Calculated properties

With DFT (r2SCAN), we obtain for NbMo [Pm-3m] a ΔH_f of -0.14 eV per atom.
With r2SCAN+rVV10, we obtain for CuAg3Mo2Te8 [F222] (+2% biaxial strain parallel to (010)) a first-shell Ag bond distance (max.) of 3.100 angstrom and a lattice strain Δd/d_0 of the (010) planes of -1.248 %.
With vdW-DF2, we obtain for Ta2MoS2Se4 [P3m1] a N(E) within ~0.2 eV of E_F of 0.635 states/eV per atom.
Calculations on SrMgS2O8 [R-3] with DFT (r2SCAN) yield an isotropic shear modulus μ (Hill approximation) of 42.82 GPa, an isotropic Young's modulus in the Voigt–Reuss–Hill (VRH) scheme of 105.4 GPa, a second-order elastic constant C11 of 137.4 GPa, a second-order elastic constant C12 of 39.29 GPa and a second-order elastic constant C13 of 40.41 GPa.
Calculations on LaPtGaO6 [P312] with DFT (PBEsol) yield a N(E) within ~0.2 eV of E_F of 0.861 states/eV per atom.
Calculations on Au2MgSiS3Se [Cm] with DFT (PBEsol) yield an electron effective mass m* of 0.48 m_0.
Calculations on Hf2S [P63/mmc] with PET-OMat-S (machine-learned potential) yield a cell volume per atom of 19.5 Å3/atom.
Calculations on Lu2C2N4O [C2/c] (-1% biaxial strain in the (001) plane) with PET-OMAD-S (machine-learned potential) yield a strain energy E_s of 1.233 meV atom⁻¹ and a half-trace of the in-plane stress tensor (compression negative) of -1.802 GPa.